DFT results

MACE-MPA-0 (machine-learned potential) run on AuCu2Zn (100) [I-4m2], d_slab = 9.4 Å finished: surface energy = 1.14 J/m2
r²SCAN run on Pd2Te3 [R-3c] (remark: doubtful: it relaxed to a cell whose proportions differ from the given one's by over 8%) finished: density of states within about 0.4 eV of the Fermi level = 0.514 states/eV per atom
r2SCAN+SOC run on rock salt HfN, Pd substitutional on Hf (Pd_{Hf}), 1 out of 16 (remark: doubtful: it includes the strain energy of another functional's geometry) finished: substitution energy = 3.89 eV
rMS-RPBEl run on Ti3Ru2 (101) [P4/mmm], d_slab = 11.9 Å finished: work function = 3.58 eV
HSE06+D3 run on PtSe2Br2 [C2/m], sheet, 2 layers finished: electron affinity = 5.16 eV
r²SCAN run on Ag4In (0001) [R-3m], d_slab = 11.7 Å finished: mean distance to the nearest neighbour = 2.894 Å, distance between the film's outermost nuclei = 9.498 Å, shortest distance between two atoms = 2.864 Å
OFR2 run on ordered NiSe0.5S1.5, neutral Se monovacancy (V_{Se}) in a sheet, 36-atom supercell, elemental reference states (remark: doubtful: it includes the strain energy of another functional's geometry) finished: defect formation energy = 0.72 eV
WC run on ordered LaPd2In0.5Al0.5 (10-10) [P-3m1], d_slab = 3.9 Å finished: work function = 2.75 eV
r²SCAN run on PtCu [Pmc2_1], Pd substitutional on Pt (Pd_{Pt}) (next to 9 Cu and 3 Pt), 1 out of 12 finished: substitution energy = 0.10 eV
LDA run on Y3CBi (100) [P4/mbm], d_slab = 6.9 Å finished: work function = 3.02 eV
WC run on LiAlSi2O6 [C222], S substitutional on O (S_{O}) (3-fold site), 1 out of 18 finished: computed widest gap near the Fermi level = 4.461 eV, computed gap between filled and empty levels = 4.461 eV
r²SCAN run on BaZrIr (100) [P4/nmm], d_slab = 11.7 Å finished: computed band gap = 0.00 eV
rVV10 run on Hf3S3Se2Te [P3m1], P substitutional on Te (P_{Te}), 1 out of 4 finished: substitution energy = 0.67 eV
r2SCAN+SOC run on Sc3TaNb2C6 [C2/m] (remark: doubtful: it includes the strain energy of another functional's geometry) finished: energy of formation = -0.84 eV/atom
r²SCAN run on V7W2Mo2 (001) [C2/m], d_slab = 11.4 Å finished: surface energy = 3.06 J/m2
PET-OMat-S (machine-learned potential) run on HgP2 [Cm] finished: lowest optical phonon at the zone centre (negative if imaginary) = 17.41 cm⁻¹
TASK run on YLuBiSbO8 [C2] finished: hole mass (harmonic mean over directions) = 4.207 m_e
GGA-PBEsol run on CsFeF3 [Pm-3m], neutral H interstitial, 35-atom cell, from the pure elements finished: defect formation energy = 3.12 eV
HSE06+D3(BJ) run on TaW3S2Se6 [P-6m2], neutral interstitial S (S_{i}), 48-atom supercell, elemental reference states (remark: doubtful: it includes the strain energy of another functional's geometry) finished: defect formation energy = 1.13 eV
HSE06 run on Cs2TcBr4I2 (100) [I4/mmm], d_slab = 3.9 Å finished: density of states within about 0.2 eV of the Fermi level = 0.627 states/eV per atom
HSE12 run on Li2CrO2F [P-3m1], Hg substitutional on Li (Hg_{Li}), 1 out of 8 (remark: not the ground state) finished: computed gap between filled and empty levels = 1.515 eV, net spin moment of the cell = 13 μB, largest spin moment on one atom = 2.644 μB
WC run on Ca2PoTe [P4/mmm] finished: computed band gap = 1.39 eV
r²SCAN run on LiBaGaP2 (100) [C2/m], d_slab = 5.4 Å finished: electron affinity = 2.52 eV
BEEF-vdW run on LiYCu2P2 (10-10) [P-3m1], d_slab = 10.2 Å finished: computed band gap = 0.00 eV
GGA-PBEsol run on Pt2PdIn4, (10-11) film, around 7 Å in thickness, indices relative to the ordered structure's axes (remark: doubtful) finished: density of states within about 0.2 eV of the Fermi level = 0.439 states/eV per atom
r²SCAN run on Ta4MnNb5Ni2 [C2/m] finished: volume = 16.4 Å³/atom
LDA (VWN) run on NpO2 [Fm-3m] finished: net moment = 1.00 μB/atom
MGGAC run on WPd4, (001) film, about 8 Å thick, with Pt for the outermost Pd finished: computed band gap = 0.00 eV
PET-MAD-S 1.6 (machine-learned potential) run on GeSi8C [R3m] finished: bulk modulus = 97 GPa
HSE06 run on Ba2WInO6 [Fm-3m], neutral H interstitial (H_{i}), 30-atom supercell finished: density of states within about 0.4 eV of the Fermi level = 0.338 states/eV per atom
MACE-MPA-0 (machine-learned potential) run on ThPd2Ge2 (100) [I4/mmm], d_slab = 4.3 Å finished: surface energy = 1.22 J/m2
GGA-PBEsol run on Ge7S2Se2Te3 [Cm], neutral Se-on-S antisite (site 1 of 2), 56-atom cell, from the pure elements finished: defect formation energy = 0.04 eV